Calculated properties

PBE predicts that rhombohedral yttrium orthoaluminate in R3m (remark: without LO-TO splitting) has a top zone-centre optical mode of 663 cm-1.

PBE gives tetragonal CdHgS2 in P-4m2 (same cell size and shape as CdHgSe2) (remark: without LO-TO splitting) a top zone-centre optical mode of 224 cm-1.

optB88-vdW predicts that ZnSnSb2 in I-42d (at 1 GPa) (remark: without LO-TO splitting) has a top zone-centre optical mode of 216 cm-1.

MACE-MPA-0 (machine-learned potential) predicts that thallium indium disulfide-III ((11-20)-plane biaxial strain: +2%) (remark: without LO-TO splitting) has a top zone-centre optical mode of 273 cm-1.

PET-OMat-S (machine-learned potential) gives rhombohedral Pd4S5Se3 in R3 (remark: without LO-TO splitting) a top zone-centre optical mode of 427 cm-1.

SevenNet-0 (machine-learned potential) predicts that rhombohedral FH6NaO6S in R3 (remark: without LO-TO splitting) has a top zone-centre optical mode of 3462 cm-1.

PET-OMat-S (machine-learned potential) predicts that orthorhombic CGe3Pb2Si2 in Fmm2 (remark: without LO-TO splitting) has a top zone-centre optical mode of 767 cm-1.

PBE gives trigonal BaGaHSn in P3m1 (remark: without LO-TO splitting) a top zone-centre optical mode of 1126 cm-1.

LDA gives orthorhombic S6SeZn7 in Imm2 (remark: without LO-TO splitting) a top zone-centre optical mode of 371 cm-1.

PET-OMAD-S (machine-learned potential) gives trigonal CGa2S in P3m1 ((0001)-plane biaxial strain: +3%) (remark: without LO-TO splitting) a top zone-centre optical mode of 612 cm-1.

LDA gives WMo3Te8 in Pmm2 (remark: without LO-TO splitting) a top zone-centre optical mode of 290 cm-1.

PBE predicts that trigonal SSeZn2 in P3m1 ((0001)-plane biaxial strain: +1.5%) (remark: without LO-TO splitting) has a top zone-centre optical mode of 281 cm-1.

LDA gives orthorhombic NbP2Ta in Imm2 (remark: without LO-TO splitting) a top zone-centre optical mode of 410 cm-1.

PBE predicts that tetragonal BaOSSr in P4/mmm (remark: without LO-TO splitting) has a top zone-centre optical mode of 231 cm-1.

PBEsol gives InAlN2 in P3m1 (remark: without LO-TO splitting) a top zone-centre optical mode of 707 cm-1.

MACE-MPA-0 (machine-learned potential) gives tetragonal NbO6Pb2Ru in I4/m (remark: without LO-TO splitting) a top zone-centre optical mode of 665 cm-1.